DFT results

Crystal; Case; Theory; Remark; Result
the aqueous cleavage of the Si-O bond of SiF3-OSiH3 (a cluster model of SiO2) by water; 6 further explicit waters, in pure water, associative path; ωB97M-V/SMD//B3LYP-D4; this method missed its lab check; "E_elec(RC) rel. to isolated reactants -25.6 kJ/mol; electronic energy of adduct IM1 with respect to the separated reactants -48.1 kJ/mol; electronic energy of the hydrogen-transfer transition state (TS2) referenced to the infinitely separated reactants -50.4 kJ/mol; electronic energy of the second reaction intermediate (adduct) measured from the reactants at infinite separation -64.4 kJ/mol; electronic energy change from the isolated reactants to the product complex -52.2 kJ/mol"
Si-C oxidation in Si(OH)F2-CH2SiH3 (SiC or SiCO cluster model) by H2O2 with F⁻, aqueous; 3 further explicit waters, etchant at 1 mol/L, its parts already together, multistep oxidation; ωB97M-V/SMD//B3LYP-D4; this method missed its lab check; "E_elec(RC) rel. to isolated reactants -42.0 kJ/mol; Eel(TS1, Si-F formation) − Eel(separated reactants) -37.3 kJ/mol; electronic energy of adduct IM1 with respect to the separated reactants -68.1 kJ/mol; electronic energy of the second transition state relative to the separated reactants (Si-O forms and 3 H transfers) 18.1 kJ/mol; electronic energy of the second reaction intermediate (adduct) measured from the reactants at infinite separation -35.4 kJ/mol; electronic energy change from the isolated reactants to the product complex -393.3 kJ/mol"
breaking of the germanium–oxygen bond of Ge(OH)3-OSiH3, a cluster mimicking the oxide formed from SiGe, by the F⁻ ion in water; 2 further explicit waters, etchant at 1 mol/L, associative path; ωB97M-V/SMD//B3LYP-D4; this method missed its lab check; "E_elec(RC) rel. to isolated reactants -69.5 kJ/mol; Eel(TS1, Ge-F formation) − Eel(separated reactants) -60.8 kJ/mol; ΔEel(separated reactants → intermediate adduct) -86.8 kJ/mol; ΔE(TS2, Ge–O cleavage) relative to separated reactants -27.8 kJ/mol; electronic energy change from the isolated reactants to the product complex -72.5 kJ/mol"